First-principles data

When a Ga atom (bonded to 3 Cu of the surface) of reacted GaI3 (split into GaI (on Cu) and 2 × I (on Cu)) on bare Cu(111) (coverage 1.14 per nm²) is calculated with r²SCAN+rVV10 (remark: other products may be lower), the shortest bond length Ga-Cu (to the surface) is 2.46 Å, the longest bond length Ga-Cu (to the surface) is 2.76 Å and the height above the adsorbate-free surface's top heavy atom is 2.1 Å.